Calculated properties

crystal; case; functional; remark; net Pt growth per cycle (200 °C) [atoms/nm²]; net Si growth per cycle (200 °C) [atoms/nm²]
thermal ALD of PtSi on Si-terminated PtSi(011) (axes b < a < c) from Pt(CH2CHCH2)2, then SiCl4, then H2; doses: 10 Pa for 2 s then 100 Pa for 10 s then 100 Pa for 10 s, with 5 s purges; a mean-field microkinetic model on optB88-vdW//rev-vdW-DF2 (worse than guessing on published processes); "this model missed its lab check; growth from the precursor alone may be false; the model has no sink for the precursor's carbon, so any that stays limits growth; saturation is unsure, as dense layers rebuild the surface; no growth of PtSi, with solid C favoured; that may be false, as this functional puts deposition too far uphill; not yet steady"; 0.00; 0.00